Calculated properties

compound	symmetry	method	remark	result	lab value
In₂Ir₃S₂	R3̄m, #166	r2SCAN	metallic, and in good metals electrons carry most of the heat	bulk/shear modulus ratio 2.02; longitudinal wave speed cL 4.35 km/s; transverse elastic wave velocity vt 2.37 km/s; average sound velocity 2.65 km/s; TD 301 K; κ_min 0.74 W m⁻¹ K⁻¹	-
RhCo₂Si₂	P4/mbm, #127	r2SCAN	-	3d-projected local density of states at the Fermi level per eV per cobalt atom 0.80; 4d-projected local density of states at the Fermi level per eV per rhodium atom 1.10; 3p-projected local density of states at the Fermi level per eV per silicon atom 0.15	-
molybdenum disulfide	P6₃/mmc, #194	r2SCAN+rVV10	-	me* in the ab plane 0.50 m_e; electron mass parallel to the c-axis 7.9 m_e	MoS2 (P63/mmc): electron mass 0.85 m_e (approximate, electron-doped surface layer, density of order 1e13 cm-2, ARPES)
KMgFeP₂O₈	P2₁/c, #14	r2SCAN+U	-	net magnetic moment μ 0.00 Bohr magnetons per atom	-